First-principles data

Zr₃Mn₂Pd (space group P4/mmm, no. 123) by r2SCAN -> unscreened plasma energy of free electrons 4.90 eV, least unscreened plasma energy over polarisations 4.65 eV, lowest plasmon 14.72 eV, plasmonic quality −ε1/ε2 at 633 nm 0.17, sunlight absorbed by an opaque piece 41 %, daylight through a 10 nm film 28 %
Ca₅AuSi₂ (space group I4/mcm, no. 140) by r2SCAN -> unscreened plasma energy of free electrons 2.17 eV, least unscreened plasma energy over polarisations 2.02 eV, lowest plasmon 11.79 eV, sunlight absorbed by an opaque piece 53 %, daylight through a 10 nm film 36 %, width of hyperbolic range 0.00 eV
NbMnB (space group P6̄2m, no. 189) by r2SCAN -> unscreened plasma energy of free electrons 2.25 eV, least unscreened plasma energy over polarisations 1.95 eV, lowest plasmon 23.41 eV, sunlight absorbed by an opaque piece 43 %, daylight through a 10 nm film 14 %, width of hyperbolic range 0.00 eV
CaMg3Cu8 (space group R3m) by r2SCAN -> unscreened plasma energy of free electrons 5.26 eV, least unscreened plasma energy over polarisations 4.84 eV, lowest plasmon 9.93 eV, plasmonic quality −ε1/ε2 at 633 nm 1.5, sunlight absorbed by an opaque piece 22 %, daylight through a 10 nm film 38 %
Sc₃Rh₂PtGa₃ (space group P6̄2m, no. 189) by r2SCAN -> unscreened plasma energy of free electrons 3.67 eV, least unscreened plasma energy over polarisations 3.14 eV, lowest plasmon 12.34 eV, sunlight absorbed by an opaque piece 41 %, daylight through a 10 nm film 25 %, width of hyperbolic range 0.00 eV
Co₂NiGa₈ (space group Cmmm, no. 65) by r2SCAN -> unscreened plasma energy of free electrons 4.07 eV, least unscreened plasma energy over polarisations 3.20 eV, lowest plasmon 14.81 eV, sunlight absorbed by an opaque piece 41 %, daylight through a 10 nm film 29 %, width of hyperbolic range 0.00 eV
Cu₁₂Ge₃Si (space group P4/mmm, no. 123) by r2SCAN -> unscreened plasma energy of free electrons 8.01 eV, least unscreened plasma energy over polarisations 7.87 eV, lowest plasmon 17.19 eV, plasmonic quality −ε1/ε2 at 633 nm 3.2, sunlight absorbed by an opaque piece 22 %, daylight through a 10 nm film 48 %
PaRu₃Ga₂ (space group P3̄m1, no. 164) by r2SCAN -> unscreened plasma energy of free electrons 4.05 eV, least unscreened plasma energy over polarisations 3.98 eV, lowest plasmon 15.84 eV, sunlight absorbed by an opaque piece 47 %, daylight through a 10 nm film 19 %, width of hyperbolic range 0.00 eV
Ca₃Mg₇Ga₄ (space group C2/m, no. 12) by r2SCAN -> unscreened plasma energy of free electrons 3.63 eV, least unscreened plasma energy over polarisations 3.10 eV, lowest plasmon 11.83 eV, plasmonic quality −ε1/ε2 at 633 nm 0.44, sunlight absorbed by an opaque piece 34 %, daylight through a 10 nm film 23 %
HfTiPd₄ (space group C2/m, no. 12) by r2SCAN -> unscreened plasma energy of free electrons 4.36 eV, least unscreened plasma energy over polarisations 3.70 eV, lowest plasmon 10.91 eV, sunlight absorbed by an opaque piece 49 %, daylight through a 10 nm film 26 %, width of hyperbolic range 0.00 eV
Ta₂NiAl (space group P4mm, no. 99) by r2SCAN -> unscreened plasma energy of free electrons 4.55 eV, least unscreened plasma energy over polarisations 3.89 eV, lowest plasmon 20.31 eV, sunlight absorbed by an opaque piece 40 %, daylight through a 10 nm film 22 %, width of hyperbolic range 0.00 eV
PdAg (space group C2/m, no. 12) by r2SCAN -> unscreened plasma energy of free electrons 5.58 eV, least unscreened plasma energy over polarisations 5.03 eV, plasmonic quality −ε1/ε2 at 633 nm 0.41, sunlight absorbed by an opaque piece 37 %, daylight through a 10 nm film 29 %, width of hyperbolic range 0.00 eV
CaLaGa₂ (space group Fm3̄m, no. 225) by r2SCAN -> unscreened plasma energy of free electrons 5.01 eV, lowest plasmon 11.25 eV, sunlight absorbed by an opaque piece 38 %, daylight through a 10 nm film 15 %, mean interband ε2 from 800 to 2500 nm 18
Cu6Au2Ge (space group P2/m) by r2SCAN -> unscreened plasma energy of free electrons 6.16 eV, least unscreened plasma energy over polarisations 5.28 eV, lowest plasmon 12.85 eV, plasmonic quality −ε1/ε2 at 633 nm 0.98, sunlight absorbed by an opaque piece 25 %, daylight through a 10 nm film 28 %
Ba₂Pd₆AuSb (space group C2/m, no. 12) by r2SCAN -> unscreened plasma energy of free electrons 2.57 eV, least unscreened plasma energy over polarisations 2.07 eV, sunlight absorbed by an opaque piece 47 %, daylight through a 10 nm film 25 %, width of hyperbolic range 0.00 eV, mean interband ε2 from 800 to 2500 nm 25
Ba₂AgAu₄In₃ (space group P4̄m2, no. 115) by r2SCAN -> unscreened plasma energy of free electrons 4.45 eV, least unscreened plasma energy over polarisations 3.69 eV, lowest plasmon 7.87 eV, plasmonic quality −ε1/ε2 at 633 nm 0.66, sunlight absorbed by an opaque piece 33 %, daylight through a 10 nm film 33 %